First-principles data

Formula, Space group, System, experimental value, Theory, Remark, Surface energy [J/m²]
FeCo5, P-6m2, "(11-20)-oriented surface, 3.7 Å slab", -, MEAM (force field), -, 2.2
TiSi, Cmmm, "(010)-oriented surface, 12.6 Å slab", -, r2SCAN+rVV10, -, 1.4
PtAg3, Pm-3m, "(111)-oriented surface, 9.3 Å slab", -, PW91, doubtful: it includes the strain energy of another functional's geometry, 0.9
Si3C, R3m, "(11-20) surface, 3.4 Å film", -, PET-OMat-S (machine-learned potential), -, 0.7
CaBi2, Cmcm, "(001) surface, 9.0 Å film", -, r2SCAN meta-GGA, -, 0.5
Ba2PCl, R-3m, "(11-20)-oriented surface, 11.4 Å slab", -, DFT (PBEsol), doubtful: it includes the strain energy of another functional's geometry, 0.6
body-centered tetragonal In, -, "(001)-oriented surface, 13.7 Å slab", In (I4/mmm): mean surface energy = 0.63 J/m² (generally measured just below melting point), PW91, doubtful: it includes the strain energy of another functional's geometry, 0.3
Ag3Al, Pmmn, "(100)-oriented surface, 6.9 Å slab", -, PET-OMat-S (machine-learned potential), -, 0.8
Pt2GeSi, Pmn2_1, "(100)-oriented surface, 3.7 Å slab", -, PET-OMat-S (machine-learned potential), -, 0.8
WMo, Imma, "(010)-oriented surface, 6.7 Å slab", -, r2SCAN meta-GGA, -, 3.4
Si3C2Sn, P3m1, "(11-20)-oriented surface, 5.3 Å slab", -, rev-vdW-DF2, doubtful: it includes the strain energy of another functional's geometry, 0.9
SrLa, P-6m2, "(11-20)-oriented surface, 5.8 Å slab", -, DFT (PBE), doubtful: it includes the strain energy of another functional's geometry, 0.5
SrNi2Ge2, I4/mmm, "(100)-oriented surface, 4.2 Å slab", -, PET-OMat-S (machine-learned potential), -, 0.9
NaYF4, R-3m, "(11-20)-oriented surface, 5.9 Å slab", -, DFT (PBE), -, 0.5
Ta2NbC3, Immm, "(001)-oriented surface, 14.1 Å slab", -, r2SCAN meta-GGA, -, 3.5
Al2Cu, P-3m1, "(10-10)-oriented surface, 5.0 Å slab", -, DFT (PBEsol), doubtful: it includes the strain energy of another functional's geometry, 1.3
HfTiO4, C2/m, "(100)-oriented surface, 10.3 Å slab", -, MACE-MPA-0+D3(BJ) (machine-learned potential), -, 1.2
Fe4Co, I4/mmm, "(001) surface, 21.1 Å film", -, r2SCAN+rVV10, doubtful: it includes the strain energy of another functional's geometry, 3.0
CoNiCu, P3m1, "(11-20)-oriented surface, 4.9 Å slab", -, EAM (force field), -, 2.0
InGaAlP3, Cm, "(010)-oriented surface, 3.9 Å slab", -, DFT (PBE), doubtful: it includes the strain energy of another functional's geometry, 0.6
W5Mo2, C2/m, "(110)-oriented surface, 4.3 Å slab", -, DFT (PBEsol), -, 3.6
TaMoN2, P-3m1, "(10-10)-oriented surface, 4.9 Å slab", -, DFT-LDA, -, 2.4
ZrTiSi2, Pmn2_1, "(010)-oriented surface, 13.4 Å slab", -, DFT (PBEsol), -, 2.7
HgZnS2, P63mc, "(10-10) surface, 3.4 Å film", -, r2SCAN meta-GGA, -, 0.2